GGA-PBE run on NiCuAl (P3m1), (11-20) surface, 4.0 Å film finished: DOS within ~0.2 eV of E_F = 0.762 states/eV per atom
DFT-LDA run on MnCu2 (0001) (No. 164), 6.2 Å slab (remark: doubtful) finished: DOS within ~0.2 eV of E_F = 1.386 states/eV per atom
GGA-PBEsol run on TiNbC2 (1 1 0) (No. 123), 4.4 Å slab finished: DOS within ~0.2 eV of E_F = 0.379 states/eV per atom
GGA-PBE run on Au, (111)-oriented slab, thickness ≈ 12 Å, Ag substituted for the outermost Au (remark: doubtful) finished: DOS within ~0.2 eV of E_F = 0.296 states/eV per atom